Simulation summary

| formula | system | functional | remark | log₁₀ of the equilibrium fractional surface coverage of the undissociated molecule at 250 °C, reactions excluded |
|---|---|---|---|---|
| W (110), bare | bis(acetylacetonato)dioxomolybdenum adsorbed on a full inhibitor layer of butanethiol (bound by BuSH → C4H9S* + ½ H2; 6.1 per nm²), 10 Pa gas pressure, 1.48 nm² cell | transition-state theory on r2SCAN+rVV10 | not checked against measurements; with estimated vibrations | -8.8 |
| Ru (0001), bare | bis(cyclopentadienyl)dimethylhafnium adsorbed on a full inhibitor layer of 3-hexyne (bound by hexyne → C6H9* + ½ H2; 3.2 per nm²), less one molecule per cell,, 10 Pa gas pressure, 1.57 nm² cell | transition-state theory on r2SCAN+rVV10 | not checked against measurements; with estimated vibrations | -9.0 |
| pristine (100) surface of TiN | bis(ethylcyclopentadienyl)ruthenium adsorbed on a full inhibitor layer of imidazole (bound by imidazole → C3H3N2* + ½ H2; 3.9 per nm²), 10 Pa gas pressure, 1.78 nm² cell | transition-state theory on r2SCAN+rVV10 | not checked against measurements; with estimated vibrations | -6.6 |
| methylated a-SiO2 representing SiOCH, with surface densities of 2.8 nm⁻² for Si-CH3 and 1.4 nm⁻² for OH | bis(N,N'-diisopropylacetamidinato)manganese adsorbed, 10 Pa gas pressure, 1.45 nm² cell | transition-state theory on optB88-vdW//r2SCAN+rVV10 | not checked against measurements; one patch of a glass that a learned potential made; the slab may have a lower form | -2.9 |
| monoclinic HfO2(001) (aminated, bridging NH2: 3.8 nm⁻², bridging OH: 3.8 nm⁻²) | tetrakis(dimethylamido)hafnium adsorbed, 10 Pa gas pressure, 1.06 nm² cell | transition-state theory on r2SCAN+rVV10 | not checked against measurements; crowded by its periodic images; the slab has a lower form | -6.3 |
| Cu (111), bare | HfCl4 adsorbed on a full inhibitor layer of FC6H4NH2 (bound by FC6H4NH2 → C6H5NF* + ½ H2; 5.4 per nm²), less one molecule per cell,, 10 Pa gas pressure, 1.48 nm² cell | transition-state theory on rev-vdW-DF2//r2SCAN+rVV10 | not checked against measurements; with estimated vibrations | -9.9 |
| OH-terminated a-MoO3 (4.1 OH/nm²) as a model for molybdenum native oxide | Mo(C6H6)2 adsorbed, 10 Pa gas pressure, 1.46 nm² cell | transition-state theory on HSE06-D3(BJ)//r2SCAN+rVV10 | not checked against measurements; a structure isn't fully relaxed; one patch of a glass that a learned potential made | 0.0 |